DFT results

Q: What does HSE06 on r2SCAN geometries give for an O atom (bonded to 1 In and 3 Zn; to 2 In and 2 Zn without the defect; 2.92 Å from the defect) at an O vacancy holding one H (charge -1; as H on metal; the missing O was bonded to 1 In, 1 Ga and 1 Zn; nearest metals Zn at 1.5 Å, Ga at 2.0 Å, In at 2.8 Å, In at 3.2 Å and Ga at 3.3 Å) in a-InGaZnO₄ (cooling rate 270 K/ps) (remark: such values missed their lab check; a learned potential made the glass; it may ionize in a larger cell; metals trap two of the electrons, and in HSE06 such forms are almost never as stable as charge +1)?
A: The ¹⁷O QCC (C_Q) is 3.18 MHz.